Relaxed structures from a DFT study of the asymmetric 48.9° grain boundary (1 -4 0)/(-10 -2 7) (Σ51) in L12 Al3Li

They can include metastable forms and reference structures, such as a clean host or a free molecule. Learned potentials proposed many of the starting structures, and made any amorphous part.

A form of the boundary (276 Al and 92 Li atoms), relaxed in r2SCAN:
368
Lattice="12.0028 0 -0.006 0 16.4963 0.0106 1.1289 -1.0531 30.7459" pbc="T T T"
Al 1.969 0.019 -0.003
Al 6.001 0 0
Al 10.019 0.001 -0.007
Al 7.971 8.262 0.002
Li 3.98 1.933 0.481
Li 8.021 1.934 0.491
Li 12.007 1.943 0.497
Al 2.005 10.179 0.475
Al 5.996 10.183 0.468
Al 9.988 10.179 0.469
Al 3.997 12.118 0.948
Al 2 3.886 0.988
Al 6 3.87 0.961
Al 10.014 3.882 0.979
Al 7.998 12.121 0.956
Al 11.997 12.113 0.951
Al 6.002 14.074 1.445
Al 9.997 14.067 1.441
Li 3.996 5.832 1.468
Li 8.006 5.823 1.468
Li 12.012 5.818 1.456
Al 1.995 14.081 1.458
Al 2.014 7.776 1.945
Al 10.002 7.756 1.927
Al 4.01 16.013 1.942
Al 5.992 7.773 1.956
Al 7.997 16.016 1.952
Al 11.985 16.011 1.962
Al 5.988 1.446 2.414
Li 4.014 9.704 2.45
Li 7.98 9.689 2.424
Li 11.989 9.678 2.39
Al 1.971 1.453 2.48
Al 10.024 1.474 2.495
Al 3.976 3.387 2.92
Al 8.011 3.383 2.905
Al 12.021 3.396 2.931
Al 2.021 11.605 2.88
Al 6.003 11.609 2.883
Al 9.96 11.639 2.91
Al 5.988 5.324 3.349
Li 12.007 13.532 3.295
Li 4.013 13.565 3.327
Al 10.027 5.328 3.4
Al 2.014 5.352 3.409
Li 7.989 13.584 3.35
Al 9.971 15.51 3.839
Al 3.948 7.312 3.938
Al 8.019 7.286 3.9
Al 12.025 7.285 3.858
Al 1.999 15.517 3.883
Al 6.007 15.534 3.883
Li 3.903 0.959 4.373
Li 8.024 1.01 4.403
Al 5.991 9.245 4.433
Al 9.944 9.219 4.357
Al 2.051 9.262 4.399
Li 11.989 1.011 4.498
Al 11.997 11.13 4.737
Al 5.983 2.904 4.78
Al 2.004 2.936 4.948
Al 10.034 2.952 4.938
Al 8 11.116 4.886
Al 4.023 11.189 4.93
Li 8.02 4.878 5.215
Al 2.029 13.112 5.218
Al 6.06 13.096 5.22
Li 3.923 4.906 5.327
Li 12.089 4.882 5.254
Al 9.884 13.111 5.333
Al 5.983 6.786 5.615
Al 11.946 14.958 5.594
Al 10.073 6.794 5.743
Al 4.067 14.932 5.783
Al 1.999 6.891 5.949
Li 7.947 15.143 6.056
Al 5.859 0.585 6.162
Al 11.97 8.792 6.158
Li 7.927 8.575 6.562
Li 1.91 0.313 6.665
Li 4.105 8.771 6.723
Al 10.052 10.689 6.743
Al 4.035 2.549 6.764
Al 8.028 2.657 6.821
Al 2.02 10.862 6.811
Li 10.076 0.66 6.941
Al 6.035 10.86 6.904
Al 11.992 2.718 6.998
Al 6.01 4.394 7.016
Al 11.975 12.661 7.025
Al 1.888 4.583 7.448
Al 8.013 12.77 7.391
Al 11.1 5.311 7.708
Al 5.234 13.459 7.728
Li 2.357 13.751 8.022
Li 8.295 5.491 8.098
Al 5.9 7.021 8.179
Al 11.913 15.274 8.16
Al 7.377 0.413 8.295
Al 1.444 8.595 8.289
Li 4.474 -0.037 8.526
Li 10.516 8.229 8.635
Al 2.296 2.142 8.693
Al 3.245 6.674 8.656
Al 8.364 10.341 8.712
Al 9.284 14.984 8.741
Al 3.94 11.408 8.787
Al 9.91 3.211 8.859
Li 11.831 1.347 9.435
Al 5.168 4.759 9.428
Al 5.852 9.578 9.356
Al 7.204 2.891 9.519
Li 1.211 11.138 9.543
Al 11.17 13.031 9.489
Al 0.657 6.284 9.595
Al 6.677 14.548 9.592
Al 7.921 7.74 9.823
Al 1.884 16.031 9.828
Al 8.572 12.613 10.127
Al 9.224 0.942 10.237
Li 2.554 4.386 10.183
Al 3.26 9.15 10.224
Al 9.963 5.767 10.266
Li 3.931 14.029 10.303
Al 4.505 2.371 10.483
Al 10.519 10.608 10.529
Al 11.887 3.841 10.848
Li 5.217 7.237 10.781
Al 5.897 12.072 10.773
Al 11.238 15.512 10.784
Al 0.54 8.735 10.923
Li 6.52 0.505 10.953
Al 7.252 5.306 11.104
Al 1.251 13.592 11.156
Al 1.862 1.92 11.353
Li 7.856 10.144 11.368
Al 2.57 6.783 11.531
Al 8.57 15.032 11.547
Li 9.204 3.379 11.612
Al 3.22 11.615 11.58
Al 3.889 -0.022 11.753
Al 9.912 8.194 11.752
Al 4.561 4.808 12.054
Li 10.551 13.08 12.095
Al 11.205 1.445 12.192
Al 5.214 9.677 12.162
Li 11.902 6.289 12.287
Al 5.889 14.53 12.265
Al 6.554 2.887 12.434
Al 0.565 11.138 12.424
Al 7.243 7.715 12.588
Li 1.245 15.998 12.629
Al 1.87 4.346 12.836
Al 7.871 12.593 12.8
Al 8.539 0.954 12.944
Li 2.546 9.198 12.947
Al 9.236 5.792 13.069
Al 3.243 14.036 13.092
Al 9.891 10.641 13.244
Li 3.877 2.392 13.265
Al 4.56 7.256 13.47
Al 10.551 15.514 13.484
Al 11.215 3.86 13.592
Li 5.231 12.102 13.568
Al 5.882 0.46 13.732
Al 11.895 8.708 13.727
Li 6.578 5.315 13.91
Al 0.579 13.559 13.896
Al 1.211 1.916 14.105
Al 7.223 10.152 14.078
Al 1.887 6.767 14.263
Li 7.873 15.015 14.268
Al 8.553 3.375 14.396
Al 2.567 11.614 14.382
Al 3.226 -0.035 14.532
Li 9.229 8.21 14.527
Al 9.881 13.069 14.747
Al 3.884 4.828 14.76
Li 10.548 1.436 14.915
Al 4.555 9.675 14.902
Al 11.224 6.277 15.037
Al 5.22 14.52 15.038
Al 5.902 2.886 15.183
Li 11.906 11.129 15.181
Al 12.56 -0.517 15.368
Al 6.558 7.731 15.374
Li 1.21 4.334 15.566
Al 7.215 12.577 15.564
Al 7.896 0.943 15.709
Al 1.892 9.186 15.71
Al 8.561 5.788 15.845
Li 2.568 14.027 15.832
Al 3.236 2.394 16.001
Al 9.232 10.635 15.987
Li 3.888 7.253 16.22
Al 9.89 15.497 16.215
Al 10.549 3.849 16.365
Al 4.564 12.088 16.351
Li 5.244 0.448 16.479
Al 11.23 8.696 16.484
Al 11.905 13.547 16.643
Al 5.894 5.311 16.669
Li 6.539 10.147 16.837
Al 12.538 1.904 16.851
Al 1.221 6.755 17.02
Al 7.234 15.002 17.015
Li 7.886 3.361 17.179
Al 1.901 11.603 17.155
Al 2.565 -0.051 17.263
Al 8.557 8.207 17.277
Al 3.226 4.822 17.503
Li 9.24 13.071 17.483
Al 9.873 1.427 17.655
Al 3.881 9.671 17.678
Li 10.571 6.265 17.801
Al 4.577 14.509 17.803
Al 5.246 2.87 17.947
Al 11.246 11.117 17.911
Li 11.871 -0.535 18.118
Al 5.874 7.748 18.159
Al 12.552 4.325 18.323
Al 6.562 12.576 18.313
Al 7.227 0.933 18.482
Li 1.214 9.174 18.46
Al 7.903 5.786 18.585
Al 1.911 14.018 18.555
Li 2.565 2.383 18.652
Al 8.555 10.655 18.693
Al 3.205 7.269 18.995
Al 9.227 15.485 18.994
Li 3.912 12.084 19.135
Al 4.546 0.431 19.2
Al 9.896 3.848 19.167
Al 10.546 8.68 19.217
Li 5.26 5.318 19.379
Al 11.254 13.543 19.394
Al 11.865 1.871 19.591
Al 5.864 10.157 19.643
Al 12.576 6.728 19.824
Li 6.596 14.958 19.794
Al 1.229 11.622 19.899
Al 1.878 -0.049 19.963
Al 7.219 3.391 19.974
Li 7.899 8.226 19.966
Al 2.598 4.855 20.218
Al 8.612 13.092 20.264
Li 9.186 1.434 20.444
Al 9.856 6.313 20.524
Al 3.153 9.696 20.481
Al 3.893 14.521 20.51
Al 4.545 2.85 20.62
Li 10.562 11.077 20.564
Al 11.232 -0.568 20.92
Al 5.195 7.723 20.924
Al 6.439 0.914 21.155
Li 11.905 4.325 21.204
Al 12.459 9.179 21.152
Al 5.912 12.572 21.228
Al 1.946 2.432 21.258
Al 7.948 10.704 21.319
Li 1.286 14.116 21.312
Al 7.264 5.884 21.392
Al 3.207 12.252 21.888
Al 3.832 0.479 22.006
Al 9.176 4.055 21.96
Al 4.753 5.122 22.035
Li 2.6 7.234 22.112
Al 9.871 8.789 22.091
Al 10.821 13.321 22.054
Li 8.642 15.5 22.222
Al 11.673 6.867 22.458
Al 5.739 15.05 22.452
Al 1.203 0.189 22.587
Al 7.216 8.442 22.568
Li 4.821 9.972 22.65
Li 10.759 1.712 22.725
Al 7.883 2.004 23.02
Al 2.016 10.152 23.039
Al 11.229 10.88 23.299
Al 5.103 2.693 23.356
Al 1.141 2.802 23.722
Al 7.107 11.069 23.731
Al 1.124 12.745 23.749
Al 7.082 4.603 23.843
Li 3.041 14.802 23.806
Al 11.097 4.601 23.936
Al 5.089 12.806 23.926
Al 3.065 4.774 24.004
Li 9.011 6.692 24.024
Al 9.081 12.914 23.983
Li 11.207 15.15 24.082
Li 5.189 6.888 24.185
Al 1.147 6.671 24.589
Al 7.258 14.878 24.585
Li 5.169 0.32 24.691
Al 11.117 8.572 24.798
Al 9.049 0.531 24.964
Al 3.043 8.669 25.004
Al 7.133 8.677 25.132
Al 1.171 0.505 25.153
Al 3.233 2.352 25.414
Li 9.194 10.557 25.42
Al 7.057 2.367 25.527
Al 11.087 2.351 25.529
Li 1.027 10.581 25.493
Li 5.096 10.585 25.532
Al 9.094 4.274 25.817
Al 3.082 12.51 25.81
Al 11.112 12.527 25.799
Al 5.116 4.347 25.862
Al 1.12 4.333 26.01
Al 7.133 12.559 25.967
Li 1.127 14.452 26.249
Al 7.126 6.218 26.314
Al 11.066 6.201 26.348
Li 5.092 14.453 26.344
Al 3.172 6.244 26.391
Li 9.213 14.504 26.374
Al 5.097 8.177 26.848
Al 9.168 8.151 26.809
Al 7.11 -0.071 26.865
Al 11.117 -0.054 26.864
Al 3.145 -0.047 26.908
Al 1.091 8.178 26.889
Al 3.089 10.135 27.347
Al 11.102 10.111 27.338
Li 5.127 1.878 27.397
Li 9.104 1.898 27.42
Al 7.129 10.139 27.398
Li 1.11 1.931 27.453
Al 3.156 3.824 27.837
Al 1.095 12.066 27.816
Al 5.106 12.08 27.842
Al 9.141 12.076 27.827
Al 7.114 3.853 27.865
Al 11.095 3.858 27.867
Li 5.137 5.774 28.323
Li 9.103 5.759 28.297
Al 3.092 13.989 28.252
Al 7.128 14.017 28.333
Al 11.146 14.01 28.267
Li 1.128 5.785 28.357
Al 5.12 -0.553 28.795
Al 1.132 -0.548 28.785
Al 9.106 -0.55 28.805
Al 3.115 7.707 28.821
Al 7.124 7.69 28.791
Al 11.102 7.687 28.802
Al 3.119 1.396 29.306
Al 7.115 1.389 29.302
Al 11.121 1.382 29.29
Li 1.105 9.645 29.291
Li 5.11 9.64 29.279
Li 9.12 9.631 29.279
Al 1.12 3.35 29.796
Al 5.119 3.341 29.791
Al 9.12 3.345 29.799
Al 3.102 11.581 29.768
Al 7.117 11.593 29.787
Al 11.116 11.577 29.759
Al 3.129 5.284 30.278
Al 7.12 5.28 30.279
Al 11.111 5.284 30.272
Li 1.11 13.52 30.25
Li 5.095 13.529 30.256
Li 9.136 13.53 30.266
Al 1.129 7.195 30.746
Al 5.145 7.201 30.746

A form of the boundary (276 Al and 92 Li atoms), relaxed in r2SCAN:
368
Lattice="12.0028 0 -0.0085 0 16.4963 -0.0001 1.1029 -1.1377 30.7018" pbc="T T T"
Al 6.001 0 0
Al 9.997 0.01 -0.002
Al 0 8.248 0
Al 7.964 8.243 -0.001
Al 4.016 8.253 0.001
Al 1.984 16.486 0.003
Li 3.977 1.933 0.488
Li 8.018 1.944 0.486
Li 12.007 1.944 0.493
Al 2.004 10.178 0.479
Al 6.004 10.184 0.471
Al 9.987 10.181 0.468
Al 1.996 3.876 0.981
Al 5.994 3.871 0.961
Al 10.011 3.88 0.977
Al 4.006 12.117 0.952
Al 7.997 12.123 0.954
Al 11.996 12.115 0.952
Al 6.009 14.073 1.439
Al 9.991 14.081 1.45
Li 3.99 5.832 1.471
Li 8.004 5.826 1.462
Li 12.012 5.817 1.453
Al 2.001 14.071 1.46
Al 9.999 7.752 1.929
Al 4.004 16.006 1.93
Al 8.008 16.026 1.935
Al 2.012 7.772 1.952
Al 5.995 7.769 1.955
Al 11.988 16.012 1.958
Al 5.993 1.44 2.41
Li 4.019 9.702 2.45
Li 7.977 9.694 2.432
Li 11.983 9.674 2.389
Al 1.973 1.449 2.473
Al 10.019 1.471 2.473
Al 3.972 3.381 2.921
Al 8.003 3.384 2.896
Al 12.018 3.385 2.928
Al 2.019 11.602 2.875
Al 6.01 11.618 2.904
Al 9.963 11.643 2.898
Al 5.986 5.321 3.349
Li 11.988 13.547 3.299
Li 4.035 13.554 3.333
Al 2.004 5.336 3.409
Al 10.024 5.33 3.391
Li 7.996 13.597 3.353
Al 3.948 7.303 3.94
Al 8.017 7.276 3.901
Al 12.025 7.274 3.861
Al 2.018 15.508 3.885
Al 6.026 15.523 3.871
Al 9.943 15.572 3.93
Li 3.923 0.948 4.359
Li 8.029 1.005 4.403
Al 2.044 9.246 4.396
Al 5.992 9.249 4.445
Al 9.938 9.222 4.355
Li 11.994 0.998 4.488
Al 11.995 11.126 4.726
Al 5.981 2.886 4.771
Al 10.024 2.909 4.93
Al 8.006 11.124 4.89
Al 4.002 11.174 4.919
Al 1.997 2.906 4.954
Li 8.032 4.848 5.219
Li 12.069 4.84 5.249
Al 2.023 13.095 5.205
Li 3.906 4.894 5.33
Al 6.078 13.124 5.259
Al 9.91 13.126 5.285
Al 5.986 6.769 5.613
Al 11.985 14.966 5.582
Al 10.075 6.781 5.745
Al 4.058 14.933 5.757
Al 1.978 6.869 5.937
Al 8.006 15.145 5.9
Al 5.863 0.558 6.142
Al 11.953 8.794 6.156
Li 1.981 0.275 6.636
Li 7.917 8.578 6.556
Li 4.091 8.747 6.721
Al 10.052 10.704 6.745
Al 4.024 2.537 6.772
Al 8.009 2.612 6.808
Al 1.995 10.832 6.787
Al 10.028 0.598 6.856
Al 5.998 10.858 6.885
Al 11.969 2.616 6.974
Al 5.997 4.37 7.003
Al 11.959 12.677 7.007
Li 7.987 12.752 7.35
Al 1.853 4.544 7.435
Al 11.066 5.225 7.688
Al 5.149 13.454 7.729
Li 2.314 13.745 8.008
Li 8.269 5.444 8.099
Al 11.896 15.325 8.13
Al 7.458 0.298 8.171
Al 5.884 6.98 8.173
Al 1.426 8.551 8.277
Li 4.479 -0.062 8.523
Al 3.227 6.63 8.634
Li 10.515 8.187 8.632
Al 2.248 2.102 8.67
Al 8.382 10.264 8.729
Li 9.303 14.929 8.695
Al 9.867 3.141 8.836
Al 3.903 11.373 8.773
Al 5.837 9.551 9.328
Li 11.773 1.29 9.402
Al 5.139 4.714 9.406
Al 7.163 2.826 9.49
Li 1.174 11.105 9.518
Al 11.157 13.013 9.46
Al 0.635 6.231 9.569
Al 6.686 14.479 9.568
Al 7.915 7.72 9.797
Al 1.879 16.005 9.809
Al 8.556 12.551 10.119
Al 9.195 0.865 10.213
Li 2.535 4.337 10.159
Al 9.944 5.721 10.249
Al 3.244 9.104 10.201
Li 3.925 13.992 10.278
Al 4.488 2.321 10.453
Al 10.515 10.573 10.527
Al 11.866 3.783 10.805
Li 5.201 7.192 10.762
Al 5.872 12.018 10.752
Al 11.218 15.458 10.754
Li 6.509 0.435 10.896
Al 0.529 8.687 10.908
Al 7.235 5.247 11.071
Al 1.234 13.54 11.139
Al 1.84 1.875 11.33
Li 7.845 10.104 11.362
Al 2.551 6.734 11.506
Al 8.552 14.971 11.531
Li 9.184 3.317 11.584
Al 3.199 11.568 11.561
Al 3.869 -0.067 11.724
Al 9.898 8.15 11.743
Al 4.543 4.756 12.03
Al 5.199 9.632 12.139
Li 10.535 13.028 12.069
Al 11.188 1.391 12.165
Al 5.874 14.482 12.235
Li 11.886 6.235 12.261
Al 6.536 2.832 12.407
Al 0.552 11.088 12.412
Al 7.231 7.669 12.562
Li 1.219 15.951 12.605
Al 1.852 4.298 12.811
Al 7.855 12.537 12.781
Al 8.517 0.896 12.918
Li 2.533 9.149 12.928
Al 9.219 5.74 13.046
Al 3.223 13.991 13.063
Li 3.858 2.339 13.238
Al 9.882 10.586 13.237
Al 4.544 7.206 13.449
Al 10.535 15.457 13.468
Al 11.196 3.805 13.562
Li 5.211 12.059 13.553
Al 5.867 0.407 13.701
Al 11.882 8.655 13.711
Li 6.56 5.263 13.883
Al 0.561 13.508 13.879
Al 1.19 1.863 14.077
Al 7.209 10.106 14.061
Al 1.869 6.716 14.239
Li 7.857 14.952 14.24
Al 8.534 3.321 14.367
Al 2.554 11.567 14.365
Al 3.21 -0.084 14.508
Li 9.212 8.155 14.51
Al 3.867 4.776 14.728
Al 9.869 13.013 14.726
Li 10.529 1.384 14.896
Al 4.543 9.628 14.881
Al 11.206 6.224 15.013
Al 5.21 14.473 15.025
Al 5.882 2.835 15.156
Li 11.895 11.076 15.167
Al 12.543 -0.569 15.343
Al 6.542 7.679 15.351
Li 1.189 4.282 15.535
Al 7.202 12.524 15.547
Al 7.874 0.886 15.678
Al 1.878 9.134 15.689
Al 8.541 5.73 15.821
Li 2.554 13.975 15.806
Al 3.215 2.346 15.976
Al 9.217 10.583 15.974
Li 3.872 7.203 16.192
Al 9.873 15.442 16.195
Al 10.53 3.792 16.338
Al 4.55 12.037 16.336
Li 5.227 0.406 16.462
Al 11.214 8.643 16.464
Al 5.875 5.253 16.641
Al 11.894 13.495 16.626
Al 12.523 1.851 16.823
Li 6.524 10.096 16.82
Al 1.201 6.703 16.991
Al 7.217 14.951 17.001
Li 7.873 3.299 17.15
Al 1.888 11.553 17.141
Al 2.548 -0.099 17.235
Al 8.54 8.152 17.254
Al 3.202 4.772 17.466
Li 9.226 13.019 17.465
Al 9.861 1.367 17.64
Al 3.865 9.619 17.657
Li 10.551 6.21 17.774
Al 4.567 14.462 17.785
Al 5.229 2.821 17.922
Al 11.232 11.06 17.892
Li 11.865 -0.593 18.097
Al 5.853 7.689 18.14
Al 12.532 4.27 18.29
Al 6.548 12.526 18.296
Li 1.198 9.123 18.442
Al 7.21 0.876 18.468
Al 1.896 13.967 18.537
Li 2.549 2.331 18.633
Al 7.885 5.726 18.563
Al 8.541 10.602 18.673
Al 3.186 7.209 18.959
Al 9.214 15.426 18.979
Al 9.885 3.79 19.141
Li 3.9 12.042 19.118
Al 4.532 0.388 19.172
Al 10.532 8.625 19.197
Li 5.239 5.254 19.341
Al 11.243 13.483 19.373
Al 11.85 1.819 19.563
Al 5.849 10.111 19.631
Al 12.555 6.672 19.794
Li 6.574 14.923 19.807
Al 1.865 -0.1 19.948
Li 7.883 8.166 19.941
Al 1.218 11.576 19.898
Al 7.212 3.34 19.95
Al 2.569 4.785 20.176
Al 8.595 13.038 20.249
Li 9.159 1.366 20.424
Al 9.84 6.254 20.502
Al 3.139 9.637 20.454
Li 10.549 11.021 20.544
Al 3.889 14.494 20.489
Al 4.528 2.808 20.584
Al 11.205 -0.647 20.894
Al 5.169 7.639 20.906
Al 6.398 0.879 21.134
Al 12.448 9.128 21.133
Al 1.926 2.345 21.243
Li 11.91 4.253 21.185
Al 5.921 12.533 21.212
Al 7.945 10.644 21.296
Li 1.311 14.069 21.3
Al 7.247 5.807 21.375
Al 9.181 3.985 21.93
Al 3.217 12.217 21.866
Li 3.781 0.429 22.007
Al 4.702 5.095 21.974
Al 10.835 13.256 22.032
Li 2.569 7.171 22.07
Al 9.857 8.728 22.069
Li 8.605 15.421 22.179
Al 11.658 6.808 22.426
Al 7.2 8.378 22.53
Al 5.626 15.06 22.532
Al 1.187 0.034 22.573
Li 4.814 9.915 22.603
Li 10.769 1.613 22.694
Al 7.935 1.904 22.973
Al 2.017 10.133 23.014
Al 11.231 10.815 23.267
Li 5.097 2.606 23.353
Al 1.125 2.682 23.695
Al 7.087 10.988 23.7
Al 1.115 12.742 23.729
Al 7.086 4.501 23.818
Al 3.056 14.76 23.847
Al 11.089 4.527 23.916
Al 5.075 12.747 23.895
Al 9.059 12.821 23.93
Al 3.032 4.655 23.957
Li 8.992 6.611 23.981
Li 5.167 6.78 24.147
Li 11.102 15.083 24.066
Al 1.131 6.565 24.547
Al 7.221 14.801 24.561
Al 5.077 0.213 24.803
Al 11.106 8.489 24.765
Al 9.026 0.425 24.945
Al 3.009 8.577 24.958
Al 1.098 0.392 25.121
Al 7.098 8.589 25.089
Al 3.174 2.232 25.418
Al 7.006 2.234 25.443
Li 9.178 10.465 25.373
Al 11.061 2.263 25.498
Li 1.015 10.519 25.454
Li 5.052 10.51 25.484
Al 11.087 12.452 25.748
Al 5.078 4.235 25.812
Al 9.081 4.184 25.784
Al 3.06 12.45 25.772
Al 7.103 12.472 25.931
Al 1.089 4.233 25.976
Li 1.09 14.36 26.215
Al 3.146 6.136 26.348
Al 7.092 6.11 26.257
Al 11.04 6.112 26.306
Li 5.055 14.353 26.299
Li 9.161 14.41 26.344
Al 3.141 -0.214 26.773
Al 7.058 -0.165 26.831
Al 11.066 -0.15 26.818
Al 1.059 8.084 26.841
Al 5.067 8.083 26.802
Al 9.136 8.055 26.763
Li 5.087 1.762 27.349
Al 3.06 10.028 27.312
Al 11.08 10.022 27.293
Li 1.095 1.811 27.404
Li 9.049 1.804 27.369
Al 7.098 10.038 27.354
Al 3.121 3.715 27.805
Al 7.074 3.74 27.799
Al 11.065 3.757 27.828
Al 1.066 11.973 27.775
Al 5.08 11.974 27.806
Al 9.111 11.977 27.781
Al 3.065 13.888 28.23
Al 11.111 13.909 28.23
Li 1.101 5.684 28.314
Li 5.107 5.665 28.27
Li 9.065 5.656 28.253
Al 7.09 13.918 28.293
Al 1.096 -0.653 28.744
Al 7.089 7.59 28.748
Al 5.075 -0.668 28.767
Al 9.08 -0.648 28.773
Al 3.084 7.606 28.773
Al 11.072 7.587 28.75
Al 11.083 1.287 29.243
Li 1.072 9.541 29.249
Li 5.08 9.532 29.24
Li 9.093 9.526 29.232
Al 3.093 1.277 29.253
Al 7.075 1.285 29.263
Al 5.087 3.235 29.748
Al 3.073 11.478 29.726
Al 7.089 11.487 29.742
Al 11.087 11.482 29.721
Al 1.088 3.243 29.751
Al 9.078 3.242 29.751
Al 3.097 5.177 30.235
Al 7.08 5.175 30.231
Al 11.08 5.18 30.224
Li 5.066 13.414 30.216
Li 9.107 13.426 30.215
Li 13.08 13.414 30.201
